In1 Pd1 Pt2 in P4/mmm | PBEsol with spin–orbit coupling | ρ (I ∥ a) at 300 K: 23 μΩ·cm | electrical resistivity along the c axis at 300 K: 26 μΩ·cm